Crystal; Space group; Case; Theory; Remark; E_form [eV]
rhombohedral YZrP2; No. 166; P_i^{0} center, 28-atom supercell, referenced to the pure elements; PBEsol; -; 3.2
monoclinic Fe2Co5Ni5; No. 12; Fe_Ni^{0} center (next to 5 Co, 3 Fe and 4 Ni), 36-atom supercell, referenced to the pure elements; PBEsol; -; 0.2
trigonal VSn4S5Se5; No. 156; v_Sn^{0} center (site 3 of 4), 45-atom supercell, referenced to the pure elements; BEEF-vdW; doubtful: it includes the strain energy of another functional's geometry; 4.1
trigonal Hf3Zr3CN5; No. 156; V_Hf^{0} center (site 1 of 3), 36-atom supercell, referenced to the pure elements; PBEsol; doubtful; 3.6
trigonal Bi3Te2Se; No. 164; V_Se^{0} center, 36-atom supercell, referenced to the pure elements; rVV10; -; 2.0
rhombohedral PdNi3Ga3Al; No. 146; V_Al^{0} center, 32-atom supercell, referenced to the pure elements; r2SCAN+rVV10; -; 3.0
trigonal potassium hexafluoroiridate(IV); No. 164; V_F^{0} center, 27-atom supercell, referenced to the pure elements; r2SCAN; -; 4.1
monoclinic Hf8CN5; No. 8; V_Hf^{0} center (site 6 of 8), 28-atom supercell, referenced to the pure elements; SevenNet-0 (machine-learned potential); -; 2.7
rhombohedral Ca3Au4Sn; No. 166; V_Ca^{0} center (8-fold site), 32-atom supercell, referenced to the pure elements; r2SCAN; -; 2.3
orthorhombic HfV2P; No. 63; B_i^{0} center, 24-atom supercell, referenced to the pure elements; PET-OMat-S (machine-learned potential); -; -0.2
tetragonal La2Au4AgGe3; No. 115; Ge_Au^{0} center (site 2 of 3), 30-atom supercell, referenced to the pure elements; r2SCAN+rVV10+SOC; doubtful: it includes the strain energy of another functional's geometry; 0.9
triclinic SnGe7SeTe7; No. 1; Se_Ge^{0} center (site 7 of 7), 32-atom supercell, referenced to the pure elements; PBEsol; -; 1.0
orthorhombic Ta3Nb13; No. 38; Nb_Ta^{0} center (next to 6 Nb and 2 Ta), 32-atom host supercell, Ta-rich regime; PBEsol; -; 0.0
trigonal HfZrSSe3; No. 164; Zr_Hf^{0} center, 48-atom supercell, referenced to the pure elements; rVV10; -; -0.1
monoclinic Y5ZrSb6; No. 12; Zr_Y^{0} center (site 2 of 3), 36-atom supercell, referenced to the pure elements; HSE06; doubtful: it includes the strain energy of another functional's geometry; 1.7
hexagonal LaPtAs; No. 194; V_As^{0} center, 36-atom supercell, referenced to the pure elements; HSE06; doubtful: it includes the strain energy of another functional's geometry; 3.8
Hf3SnSSe7; P3m1; neutral Se vacancy (site 3 of 7), 36-atom cell, from the pure elements; r2SCAN+D3(BJ); -; 3.8
triclinic In4Ga4P7As; No. 1; V_In^{0} center (site 1 of 4), 32-atom supercell, referenced to the pure elements; PBEsol; doubtful; 3.5
tetragonal YPt6Ga; No. 123; Ga_Y^{0} center, 32-atom supercell, referenced to the pure elements; r2SCAN; -; 2.7
trigonal ZrTiN2; No. 164; Ti_Zr^{0} center (site 2 of 2), 48-atom supercell, referenced to the pure elements; MACE-MPA-0 (machine-learned potential); -; 0.0
monoclinic Cu4In3AlO8; No. 12; V_Cu^{0} center (2-fold site), 32-atom supercell, referenced to the pure elements; MACE-MPA-0+D3(BJ) (machine-learned potential); -; 0.8
tetragonal Ag9Zn2Ga; No. 123; Zn_Ag^{0} center (site 4 of 4), 24-atom supercell, referenced to the pure elements; HSE06; doubtful: it includes the strain energy of another functional's geometry; -0.1
Y2In5Sn; Pbam; neutral In-on-Sn antisite, 32-atom cell, from the pure elements; MACE-MPA-0 (machine-learned potential); -; 0.0
monoclinic Cd4SSe3; No. 6; V_Se^{0} center (site 6 of 6), 32-atom supercell, referenced to the pure elements; HSE06; -; 3.1
monoclinic Hg2Zn2S3Se; No. 6; Hg_Zn^{0} center (next to 2 S and 2 Se), 32-atom supercell, referenced to the pure elements; PBEsol; -; 1.1
orthorhombic SrLaAgS2Te; No. 63; S_i^{0} center, 36-atom supercell, referenced to the pure elements; PBEsol; -; 0.2
rhombohedral Y5Sc3As8; No. 166; Sc_Y^{0} center (site 2 of 3), 32-atom supercell, referenced to the pure elements; mBEEF; -; 0.4
tetragonal IrGaO4; No. 109; O_i^{0} center, 24-atom supercell, referenced to the pure elements; LDA; doubtful: it includes the strain energy of another functional's geometry; 2.2
tetragonal AgIn2Ga9; No. 123; V_Ga^{0} center (site 2 of 4), 24-atom supercell, referenced to the pure elements; LDA; doubtful: it includes the strain energy of another functional's geometry; 0.3
tetragonal Zr2PdZn2; No. 127; H_i^{0} center, 30-atom supercell, referenced to the pure elements; HSE06; doubtful: it includes the strain energy of another functional's geometry; -0.6
tetragonal LaRu2GeP; No. 107; Ge_Ru^{0} center, 25-atom supercell, referenced to the pure elements; r2SCAN-L; doubtful: it includes the strain energy of another functional's geometry; 2.9
orthorhombic MoPtNi2; No. 62; V_Ni^{0} center (site 1 of 2), 32-atom supercell, referenced to the pure elements; HSE06; doubtful: it includes the strain energy of another functional's geometry; 1.6